According to HSE06, an O vacancy near the interface of monoclinic HfO2(001) on amorphous SiO2 (3.4 Å into the amorphous SiO2 from interface 1, at a site bonded to 2 Si) (remark: one site in one model; a metastable level; this method missed its lab check; includes rebonding) has an ε_opt(+1→0) above the m-HfO2 VBM of 5.70 eV, an E_relax after vertical transition (+1 → 0) of 3.73 eV and an offset ΔQ of the potential energy minima in the configuration coordinate diagram, +1/0 of 20.5 amu^½ Å.